First-principles data

CsAuTe in Cmcm was studied in r2SCANh, where its calculated minimum direct band gap equals 2.708 eV.
trigonal Hg3S6Se2Zn5 in P3m1 (+1.6% isotropic strain within the (0001) plane) was studied in HSE, where its calculated minimum direct band gap equals 0.840 eV.
monoclinic Se2Sn in P21/c was studied in optPBE-vdW, where its calculated minimum direct band gap equals 1.478 eV. Experiment gives Se2Sn (CdI2 type (C6), P-3m1) a smallest direct gap of 1.62 eV (direct transition, optical absorption).
Within HSE12, tetragonal Al2CuPSe2 in I-4m2 is found to have a calculated minimum direct band gap of 2.445 eV.